{"formula": "SmSI-type HfNCl (0001) surface", "xc": "r2SCAN+D4", "ionization energy [eV]": 6.9}
{"formula": "TlNdS₂ (0001) surface", "sg": "R-3m", "xc": "DFT (r2SCAN)", "remark": "4f levels left out", "ionization energy [eV]": 4.6}